{"formula": "CaY2O2(100) surface", "sg": "I4/mmm", "case": "7.8 Å slab", "xc": "PBEsol", "WF [eV]": 2.76}
{"formula": "GaAlB2P4(010) surface", "sg": "Cm", "case": "3.5 Å slab", "xc": "r²SCAN", "specific surface energy [J m-2]": 0.73}
{"formula": "Ba2AuO2I(11-20) surface", "sg": "R-3m", "case": "6.5 Å slab", "xc": "HSE06", "ionization potential (IP) [eV]": 4.58}
{"formula": "In2B2PAs3", "sg": "Cm", "xc": "PBEsol", "remark": "without LO-TO splitting", "highest phonon wavenumber at q = 0 (without LO–TO splitting) [cm-1]": 610}
{"formula": "RbLaSe2(11-20) surface", "sg": "R-3m", "case": "8.8 Å slab", "xc": "r2SCAN+D3(BJ)", "ionization potential (IP) [eV]": 4.52}
{"formula": "TiSnPt2Se8", "sg": "C2/m", "case": "neutral platinum on the selenium site (site 3 of 4), 24-atom supercell", "xc": "r2SCAN+rVV10", "mean outward relaxation of the nearest neighbours around the defect [Å]": -0.126, "maximum host-atom displacement [Å]": 0.402}
{"formula": "Pb6S2SeTe3", "sg": "C2/m", "xc": "r²SCAN", "remark": "doubtful", "electron band mass [m_e]": 0.16}
{"formula": "Zr3Ta2AlC2", "sg": "P3m1", "xc": "PBEsol", "volume [Å³/atom]": 16.2}
{"formula": "Pd3Ni3In14", "sg": "R3m", "case": "substitutional thallium impurity at the indium site (next to 4 In and 3 Ni), sublattice concentration 1/28", "xc": "r²SCAN", "DOS within ~0.4 eV of E_F [states/eV per atom]": 0.257}
{"formula": "Al3B2As5(100) surface", "sg": "Imm2", "case": "7.4 Å slab", "xc": "PBEsol", "CBM depth below vacuum [eV]": 4.79}
{"formula": "Rh4Co", "sg": "I4/mmm", "xc": "MS-B86bl", "DOS within ~0.4 eV of E_F [states/eV per atom]": 1.202, "near-E_F spin polarization [%]": -5.02, "maximum spin magnetic moment on a single atom [μ_B]": 1.967}
{"formula": "YHfSb", "sg": "P4/nmm", "case": "neutral Y-on-Hf antisite, 24-atom cell, from the pure elements", "xc": "r²SCAN", "ΔE_f [eV]": 0.01}
{"formula": "VCoGe(100) surface", "sg": "Pnma", "case": "8.9 Å slab", "xc": "HSE06", "remark": "doubtful: it includes the strain energy of another functional's geometry", "specific surface energy [J m-2]": 2.00}
{"formula": "FeCo2Pt5Ni2(110) surface", "sg": "P2/m", "case": "6.9 Å slab", "xc": "r²SCAN", "DOS within ~0.2 eV of E_F [states/eV per atom]": 0.761, "near-E_F spin polarization [%]": -58.05, "maximum spin magnetic moment on a single atom [μ_B]": 3.479}
{"formula": "Hf2ZrCo3", "sg": "P4/mmm", "case": "(110) surface, 4.4 Å film", "xc": "HSE06", "calculated energy gap [eV]": 0.00}
{"formula": "InAl3P2As2", "sg": "Amm2", "case": "neutral As vacancy (next to 4 Al), 32-atom cell, from the pure elements", "xc": "rVV10", "remark": "doubtful: it includes the strain energy of another functional's geometry", "ΔE_f [eV]": 3.97}
{"formula": "K2TlPO4", "sg": "Imm2", "xc": "r²SCAN", "volume [Å³/atom]": 17.2}
{"formula": "In3As2Sb(010) surface", "sg": "Cmc21", "case": "11.4 Å slab", "xc": "PBEsol", "CBM depth below vacuum [eV]": 4.26}
{"formula": "rocksalt baria", "case": "substitutional cerium impurity at the barium site, doped with 6.25% cerium", "xc": "r²SCAN", "remark": "doubtful: the moment doesn't fit the electron count, so bands are partly filled on this k-mesh", "net spin magnetisation per cell [μ_B]": 1.107, "maximum spin magnetic moment on a single atom [μ_B]": 0.689}
{"formula": "La2CoSi", "sg": "R3m", "case": "(11-20) surface, 6.1 Å film", "xc": "HSE06", "calculated energy gap [eV]": 0.00}
{"formula": "RuAsSe", "sg": "P21", "xc": "PBEsol", "electron band mass [m_e]": 0.66}
{"formula": "HfTi2SiO8", "sg": "P2", "case": "substitutional fluorine impurity at the oxygen site (next to 1 Si), sublattice concentration 1/16", "xc": "HSE06", "calculated largest energy gap near the Fermi level [eV]": 2.920, "calculated energy gap between occupied and unoccupied states [eV]": 1.160, "net spin magnetisation per cell [μ_B]": 1, "maximum spin magnetic moment on a single atom [μ_B]": 0.734}
{"formula": "SrIrSi(001) surface", "sg": "P213", "case": "6.4 Å slab", "xc": "r2SCAN+D3(BJ)", "DOS within ~0.2 eV of E_F [states/eV per atom]": 0.407}
{"formula": "PtAu4Cu5", "sg": "P4/mmm", "xc": "EAM (force field)", "bulk modulus B [GPa]": 139}
{"formula": "Ti6Ta2Mo(0001) surface", "sg": "P-3", "case": "11.2 Å slab", "xc": "HISS", "remark": "doubtful: it includes the strain energy of another functional's geometry", "specific surface energy [J m-2]": 2.78}
{"formula": "Cs2AuCdO", "sg": "P-1", "xc": "HSE06", "DOS within ~0.4 eV of E_F [states/eV per atom]": 0.147}
{"formula": "Hf3Co2Zn3(10-10) surface", "sg": "P-62m", "case": "17.4 Å slab", "xc": "vdW-DF3-opt1", "DOS within ~0.2 eV of E_F [states/eV per atom]": 0.701}
{"formula": "Ba2Zn3In4Ga", "sg": "C222", "case": "substitutional germanium impurity at the indium site (site 2 of 3), sublattice concentration 1/12", "xc": "LDA", "DOS within ~0.4 eV of E_F [states/eV per atom]": 0.374}
{"formula": "MgZr2Au3", "case": "(101)-oriented slab, ~12 Å slab cut parallel to {301} of the tetragonal parent structure, with Ag occupying the outermost Au sites", "xc": "optPBE-vdW", "WF [eV]": 4.01}
{"formula": "Hg2Zn3SeS2Te2", "sg": "Cm", "xc": "PET-OMat-S (machine-learned potential)", "volume [Å³/atom]": 27.0}
{"formula": "Zr3AlN(110) surface", "sg": "Cmcm", "case": "6.4 Å slab", "xc": "HSE06", "calculated energy gap [eV]": 0.00}
{"formula": "AgHg2GaSe4", "sg": "Ama2", "xc": "PBEsol", "formation enthalpy [eV atom⁻¹]": -0.30}